First-principles data

Task: estimate the the Bethe-Salpeter equation (on r2SCAN's bands) result for Na3PO3Se [R3c].
Answer: total oscillator strength density of the lowest-lying bright exciton 2.56 per nm³, E(S<sub>1</sub>) − E(T<sub>1</sub>) 573.3 meV, lowest bright exciton oscillator strength for optimally polarised light 3.8 per nm³, lowest singlet exciton binding energy from the Bethe–Salpeter equation 1.120 eV, first bright exciton energy above S<sub>1</sub> 592 meV and energy of the first non-dark singlet exciton relative to the lowest singlet 92 meV

Q: What does the Bethe-Salpeter equation (on r2SCAN's bands) give for sodium orthotitanate [Cmcm]?
A: The total oscillator strength density of the lowest-lying bright exciton is 0.29 per nm³, the E(S<sub>1</sub>) − E(T<sub>1</sub>) is 184.8 meV, the lowest bright exciton oscillator strength for optimally polarised light is 0.9 per nm³, the lowest singlet exciton binding energy from the Bethe–Salpeter equation is 1.466 eV, the first bright exciton energy above S<sub>1</sub> is 402 meV and the energy of the first non-dark singlet exciton relative to the lowest singlet is 188 meV.